Computed values

Within DFT-r2SCAN, LuSb2O4Cl in P4/mmm is found to have a total (electronic + ionic) dielectric constant of 36.3.

Within DFT-PBEsol, LiYAuGa in F4̄3m (remark: doubtful) is found to have a total (electronic + ionic) dielectric constant of 26.9.

Cs₃H₂F in Immm ((001) biaxial strain, ε = -0.75%) was studied in DFT-r2SCAN, where its total (electronic + ionic) dielectric constant equals 8.8.

Within DFT-PBEsol, K4IClBr2 in I-4 (+2.25% biaxial strain in the (001) plane, other dimensions held) is found to have a total (electronic + ionic) dielectric constant of 3.8.

Within DFT-PBEsol, Cs3RbCu2P2 in Pm (-1.2% biaxial strain in the (100) plane) (remark: doubtful) is found to have a total (electronic + ionic) dielectric constant of 13.7.

Within DFT-r2SCAN, zincblende cadmium(II) sulfide (+2.25% shear, axes [001] and [110]) is found to have a total (electronic + ionic) dielectric constant of 9.1. As measured, unstrained CdS (wurtzite, P63mc) has a static permittivity of 9.12 (one of two values listed).

FrRb₃Te₂ in P4̄m2 was studied in DFT-r2SCAN, where its total (electronic + ionic) dielectric constant equals 5.9.

Within DFT-r2SCAN, BeZn4SeTe4 in Imm2 is found to have a total (electronic + ionic) dielectric constant of 10.0.

Within DFT-PBEsol, CaIn₂S₃O in Cm is found to have a total (electronic + ionic) dielectric constant of 15.5.

B1 calcium polonide was studied in DFT-PBEsol (remark: doubtful), where its total (electronic + ionic) dielectric constant equals 13.8.

Within r2SCAN+D4, RbNa₂H₃ in Immm is found to have a total (electronic + ionic) dielectric constant of 8.1.

Within DFT-r2SCAN, GaAl3P3N in Pmm2 (remark: doubtful) is found to have a total (electronic + ionic) dielectric constant of 11.5.